Calculated properties

r2SCAN on HSE06 geometries predicts that interstitial silicon neighboring a substitutional antimony dopant in diamond cubic Si in Fd-3m (charge 0, spin 1/2, about Cs symmetry, nucleus: Si with 4 Si at 2.35 to 2.41 Å, 3.21 Å from the atom with the most spin, mean of 2 alike) (remark: the isotropic part lacks core polarization) has a ²⁹Si Fermi contact term of -78.4 MHz and an anisotropic part b of the silicon-29 hyperfine interaction (where A∥ = a + 2b) of -1.81 MHz.